Calculated properties

Compound & System & Theory & Remark & Nearest approach of the impinging particle to any germanium atom [Å] & Nearest approach of the impinging particle to any silicon atom [Å] & Largest recoil energy imparted to any one silicon atom of the target [eV] & Largest recoil energy imparted to any one germanium atom of the target [eV] \\
\hline
clean Si0.5Ge0.5(100) p(2x2) slab with tilted dimers & one impact of a neutral 35 eV Ar atom, incident along the normal, aimed at a point 0.1 Å from the highest atom, which is Ge, on a line that passes 0.09 Å from Ge at the top and 1.84 Å from Ge 1.7 Å below the top, slab at 0 K & r²SCAN molecular dynamics & one trajectory, not a mean & 1.39 & 3.16 & 8.28 & 29.65 \\